Computed values

Task: estimate the DFT-HSE06 result for a neutral O interstitial in Ta3VN4 [P-6m2] (32-atom cell).
Answer: calculated E$_{LUMO}$ − E$_{HOMO}$ 0.030 eV